DFT results

We ran r²SCAN on W_i migration in Ta2AlC (P63/mmc, no. 194) and found that its magnetic moment of W in the lowest-energy state is 0.0 Bohr magnetons, its ground-state relaxation volume is 15.5 Å³, its minimum W-Al distance in the ground state is 2.39 Å and its minimum W-Ta distance in the ground state is 2.67 Å.